Na5LiS6 (space group Amm2, No. 38), under biaxial strain of +1.6% in the (010) plane by PET-MAD-S 1.6 (machine-learned potential) -> cell volume per atom 21.9 Å^3/atom
ordered W0.75Mo0.25Si2 (space group P2/m, No. 10) by DFT (PBEsol) -> cell volume per atom 13.4 Å^3/atom
GeSiCSn (space group P3m1, No. 156) by DFT (PBE) -> cell volume per atom 18.4 Å^3/atom
Lu2GaScO6 (space group P4/mmm, No. 123), under 10 GPa pressure by DFT (PBE) -> cell volume per atom 11.4 Å^3/atom
FeCoMnNi (space group Pmmm, No. 47) by DFT (PBEsol) -> cell volume per atom 10.4 Å^3/atom
Ca2Mg2HfScGe4 (space group Amm2, No. 38), under biaxial strain of +1.6% in the (001) plane by PET-MAD-S 1.6 (machine-learned potential) -> cell volume per atom 21.5 Å^3/atom
CoPd (space group C2/m, No. 12), under biaxial strain of -1% in the (100) plane by PET-OMat-S (machine-learned potential) -> cell volume per atom 13.2 Å^3/atom
MoPt2Ni3Si6 (space group P4mm, No. 99) by optB88-vdW -> cell volume per atom 13.6 Å^3/atom
ScTaP2 (space group P-3m1, No. 164) by DFT (PBEsol) -> cell volume per atom 17.0 Å^3/atom
ZrSiSe4 (space group P-4m2, No. 115), under 2 GPa pressure by DFT (PBEsol) -> cell volume per atom 21.7 Å^3/atom
LaCrTeO6 (space group P-31c, No. 163) by MACE-MPA-0 (machine-learned potential) -> cell volume per atom 13.7 Å^3/atom
Pb3Sn2ZnS6 (space group P4mm, No. 99), under 1 GPa pressure by r2SCAN meta-GGA -> cell volume per atom 24.4 Å^3/atom